Calculated properties

| Formula | Space group | System | Method | Remark | Result |
|---|---|---|---|---|---|
| Nb3MoAl4 | I4mm, #107 | - | HSE06 hybrid DFT | - | B_0 148 GPa |
| (010)-oriented Y4N2S2Se surface | C2/m, #12 | 3.8 Å film | r2SCAN meta-GGA | - | E_vac − E_CBM 3.01 eV |
| (110)-oriented ordered LiBr0.5I0.5 surface | I-42d, #122 | 8.6 Å film | r2SCAN+D4 | - | ionization potential 6.99 eV |
| (010)-oriented Pt2GeBi surface | Pbcm, #57 | 3.6 Å film | HSE06 hybrid DFT | - | computed band gap 0.00 eV |
| NiS6F2 | C2/m, #12 | point defect Cl_F, 1 in 8 | B3LYP | - | computed maximum gap around the Fermi energy 2.903 eV; computed ε(lowest unoccupied) − ε(highest occupied) 2.903 eV |
| FePd3 | P63/mmc, #194 | point defect Ru_Fe, 1 in 6 | r2SCAN-L | doubtful: it includes the strain energy of another functional's geometry | substitution energy E_sub 0.98 eV |
| mercuric oxide | P3221, #154 | point defect Mn_Hg, 1 in 12 | DFT-LDA | doubtful: it includes the strain energy of another functional's geometry | substitution energy E_sub -2.03 eV |
| orthorhombic SiS2 | Ibam | Li substituting for Si, 1 in 12 | r2SCAN+D3(BJ) | doubtful: a label or description may not fit the structure that was computed | average distance from the impurity site to the 4 nearest atoms 2.483 Å |